| formula | space group | functional | result |
|---|---|---|---|
| BaPd2Si2 | I4/mmm | r2SCAN meta-GGA | planar-surface α_s 40 %; −ε_1/ε_2 at 800 nm 0.20; reflectance R at λ = 800 nm 59 %; light transmittance τ_v of a layer of thickness 10 nm under daylight illumination 43 %; reflectance difference between polarizations at 800 nm 2 points; second-largest principal plasma energy ħω_p as a fraction of the largest 1 |
| SrRuPdAs2 | I-4m2 | DFT (PBEsol) | magnetic moment per atom 0.00 Bohr magnetons per atom |
| tetragonal BiBrO | - | r²SCAN+D4 | m*_DOS,e 0.49 m₀; closest approach in energy of the next band to the lowest conduction band in the vicinity of the CBM 0.43 eV; smallest principal value of the conduction-band effective mass tensor 0.26 m₀; m*_e along the heaviest axis 1.68 m₀; energy separation to the next conduction band at the CBM 0.44 eV; hole DOS mass 3.48 m₀ |
| O5Rb6Zn2 | C2/m | r²SCAN+rVV10 | cell volume per atom 21.7 Å³/atom |
| CaMgSi | Pnma | Boltzmann equation in r²SCAN | relative coherence contribution to the lattice thermal conductivity at 300 K (r2SCAN) 4 %; BTE-calculated mean phonon thermal conductivity κ_ph at 300 K using the r²SCAN functional 5.59 W/m-K; κ_ph anisotropy ratio (max/min, 300 K, r2SCAN-BTE) 1.12; smallest principal value of the lattice thermal conductivity tensor at 300 K from the Boltzmann transport equation with r²SCAN 5.23 W/m-K; mode-averaged phonon linewidth normalized by frequency at 300 K with the r2SCAN meta-GGA 1.0 % |
| Br3GaMg | R-3 | vdW-DF3-opt2 | mass per unit volume 3.77 g/cm^3; decomposition energy ΔE_d (compound minus competing phases) 43 meV/atom |
| Ba2MoO5 | P4mm | at 0 K, r²SCAN | largest clamped electro-optic coefficient 6.99 pm/V; largest product of refractive index cubed and clamped Pockels coefficient 54.6 pm/V; clamped n³r/ε in the optimal direction (ε parallel to the applied field) 3.12 pm/V |
| Cl2O2W | Fmm2 | r2SCAN meta-GGA | high-frequency dielectric constant ε_∞ 3.98 |